With HSE06 on r²SCAN geometries, we obtain for an O atom (bonded to 1 In and 2 Ga; 2.21 Å from the defect) at interstitial H (charge +1; as a hydroxyl; nearest metals Ga at 2.3 Å, Zn at 2.6 Å, Zn at 2.7 Å, Ga at 2.9 Å and In at 3.1 Å) in reduced-density amorphous InGaZnO₄ (ρ = 5.53 g cm⁻³) (remark: such values missed their lab check; a learned potential made the glass) a C_Q (e²qQ/h) of ¹⁷O of 5.09 MHz.